r2SCAN+rVV10 gives a vacuum-separated HfO2 (010) slab containing 6 cation planes and constructed from the antipolar orthorhombic structure (space group Pbca) (Miller indices referred to a 10.0 × 5.2 × 5.0 Å cell, 2 H2O adsorbed per 50 Å² surface cell on each side) (remark: this method missed its lab check) a surface energy (mean of both faces, relative to the crystal and free H2O at 0 K) of 0.60 J/m² and an energy change from the bare film (per H2O taken up, negative if favorable) of -2.557 eV.

B2GP-PLYP-D3(BJ)//ωB97X-D3(BJ) predicts that the gas-phase ion-pair formation e⁻ + SbMe2(SMe) → SbMe(SMe)⁺ + CH3⁻ + e⁻ (remark: not checked against measurements) has a thermochemical threshold energy at 0 K of 9.34 eV.

one-shot HSE06 on r2SCAN+rVV10 orbitals and geometries predicts that an m-ZrO2 (010) slab in vacuum (P21/c, 6 cation layers) (2 O_ads (peroxide)/27 Å² on each face) (remark: not checked against measurements; the k-mesh can miss a band edge) has an ionisation energy (mean of both faces) of 8.57 eV, an electron affinity (mean of both faces) of 3.72 eV and a computed band gap (counting any surface states) of 4.85 eV.

r2SCAN+rVV10//rev-vdW-DF2 gives the step in which adsorbed WO2Cl2 and adsorbed H react to give adsorbed WO2Cl and adsorbed HCl on W(110) (remark: the same calculation in rev-vdW-DF2 missed its lab check; a pose with a barely broken bond is lower; probably too high; no saddle, and the path may rise further) an energy of the proposed path's top above the separately adsorbed reactants of 2.33 eV.

r2SCAN+rVV10 predicts that HfO2 (polar orthorhombic Pca2₁) doped with Cd on 3.12% of the cation sublattice and charge-balanced by vacancies on 1.56% of O sites (no applied stress, random alloy modelled by one Hf31CdO63 SQS, single-domain, axis convention: 1 the longest axis, 3 parallel to P on the fluorite-referenced branch) (remark: not checked against measurements) has an elastic constant C11 of 396 GPa, an elastic constant C22 of 398 GPa, an elastic constant C33 of 396 GPa, an elastic constant C23 of 132 GPa, an elastic constant C13 of 122 GPa and an elastic constant C12 of 154 GPa.

transition-state theory on r2SCAN+rVV10 predicts that dicarbonyl(methylcyclopentadienyl)(nitrosyl)molybdenum adsorbed on a full inhibitor layer of (dimethylamino)trimethylsilane (bound by SiMe3(NMe2) + H* → SiC3H9* + C2H7N; 2.7 per nm²), less one molecule per cell, on a-Al2O3 slab with 7.2 surface OH per nm² (1.11 nm² surface unit cell, gas-phase pressure of 10 Pa) (remark: not checked against measurements; one patch of a glass that a learned potential made; the slab has a lower form; with estimated vibrations) has a log10 of the equilibrium fractional coverage by the intact molecule, ignoring reactions (250 °C) of -7.6.

RPBE//r2SCAN+rVV10 predicts that a rearranged form of bare C54-TiSi2(001), after adsorbing 3.8 Cl per nm² (1.57 nm² cell) (remark: a rebuilt layer, which a real surface needn't reach) has a work function of 5.31 eV and a change in work function from the unmodified surface of 1.01 eV.

r2SCAN + T-matrix and Boltzmann transport gives Be_Ga in zinc-blende gallium(III) arsenide ([defect] = 1×10²⁰ cm⁻³, q = -1, ignoring scattering from mobile carriers) (remark: this method missed its lab check on dopants that give free carriers; the defect's scattering is probably a little low) a mean phonon-defect scattering rate from the force-constant change alone (0.5 THz) of 0.0017 ns⁻¹, a mean phonon-defect scattering rate from the force-constant change alone (1 THz) of 0.038 ns⁻¹, a mean phonon-defect scattering rate from the force-constant change alone (1.5 THz) of 0.29 ns⁻¹, a mean phonon-defect scattering rate from the force-constant change alone (2 THz) of 2.6 ns⁻¹, a mean phonon-defect scattering rate from the force-constant change alone (3 THz) of 11 ns⁻¹ and a mean phonon-defect scattering rate from the force-constant change alone (4 THz) of 3.6 ns⁻¹.

r2SCAN on r2SCAN+rVV10 geometries gives an N atom (bonded to 2 C, and to Ge of the surface) of intact adsorbed pyridine on bare Ge(100), with buckled dimers (p(2×2)) (coverage 0.78 per nm²) a Bader charge of N (ground state) of -1.37 e.

DFT-r2SCAN gives a nearest-neighbor In_Si–Si_i pair in diamond cubic silicon [Fd-3m] (lowest-energy configuration for each charge state) a lowest principal value of the elastic dipole (positive if it expands the crystal) (charge +1, Fermi level at the valence band top) of 9.3 eV, a middle principal value of the elastic dipole (positive if it expands the crystal) (charge +1, Fermi level at the valence band top) of 9.3 eV and a highest principal value of the elastic dipole (positive if it expands the crystal) (charge +1, Fermi level at the valence band top) of 18.9 eV.

HISS gives interstitial H near the interface of HfO2/SiO2 on Si0.5Ge0.5(001) strained to Si (0.3 Å into the Si0.5Ge0.5 from interface 1, the upper (001) face of Si0.5Ge0.5 against SiO2, bonded to 1 Ge + 1 Si at charge +1, bonded to 1 Si at charge -1) (remark: one site in one model; the same calculation in HSE06 missed its lab check) a transition level above valence band of Si0.5Ge0.5 (+1/-1) of 0.50 eV.

r2SCAN on HSE06 geometries gives Mg_C in cubic diamond (carbon) (charge 0, spin 1, about C3v symmetry, nucleus: C with 3 C at 1.48 to 1.49 Å and 1 Mg at 1.86 Å, with the most spin, mean of 3 alike) (remark: in a test radical the isotropic part was over 25% off the all-electron value) an isotropic ¹³C hyperfine coupling a of 37.6 MHz and an axial ¹³C hyperfine coupling b (A∥ = a + 2b) of 25.4 MHz.